Calculated properties

Task: estimate the PBEsol result for CaHg2(11-20) (P6/mmm) (4.9 Å slab).
Answer: work function Φ 3.6 eV

Q: What does r2SCAN give for a Sn_Nb center in La3NbO7 (C222_1) (on 1 of 4 sublattice sites)?
A: The net spin magnetisation per cell is 0.991 μ_B and the maximum atom-resolved spin moment is 0.142 μ_B.

Task: estimate the HSE06+D3 result for a sheet of Sn2Ge2S3Se5 (Pm) (1 layer).
Answer: calculated direct band gap 1.222 eV

Q: What does HSE06 give for CdPb2SnTe4 (R3m)?
A: The calculated band gap is 0.5 eV.

Q: What does MACE-MPA-0 (machine-learned potential) give for NOSbTh2 (I-4m2)?
A: The elastic constant C44 is 41.72 GPa, the Poisson's ratio (Voigt–Reuss–Hill average) is 0.269, the polycrystalline longitudinal sound velocity is 4.156 km s⁻¹, the isotropic aggregate VS is 2.336 km s⁻¹ and the Debye temperature from elastic constants is 280.8 K.

Task: estimate the PBEsol result for CaClCs2I3 (Immm).
Answer: Hill-averaged shear modulus GH 5.78 GPa, Young's modulus (Voigt–Reuss–Hill average) 15.30 GPa, Poisson's ratio (Voigt–Reuss–Hill average) 0.325, polycrystalline longitudinal sound velocity 2.400 km s⁻¹ and isotropic aggregate VS 1.224 km s⁻¹

Q: What does r2SCAN give for Au3Pt(11-20) (P-6m2) (7.0 Å slab)?
A: The work function Φ is 5.1 eV.

Task: estimate the HSE06 result for CdGa4SSb4(11-20) (R3m) (8.6 Å slab).
Answer: calculated band gap 1.5 eV